Formula & Space group & Case & measured & Theory & Remark & Result \\
\hline
WC-type NbN & P6̄m2 & - & NbN (phase not stated): formation enthalpy = -59 kcal/mol (298 K) & rev-vdW-DF2 & - & ΔEf -1.4 eV atom⁻¹ \\
Hf2Mn3Fe & R-3m & -1% uniaxial strain along [0001] & - & DFT-HSE06 & doubtful & strain energy 1.058 meV per atom; σ_uniaxial (tensile > 0) -2.189 GPa \\